Within HSE06, a titanium-for-hafnium substitution paired with a sulfur-for-oxygen substitution (Ti_Hf–S_O) in monoclinic HfO₂ (ground-state configuration in each charge state) (remark: not checked against measurements) is found to have a defect relaxation volume in charge state -1 at EF = E_VBM of 6.7 Å3 and a ΔV_rel (q = -1, EF = EC) of 6.6 Å3.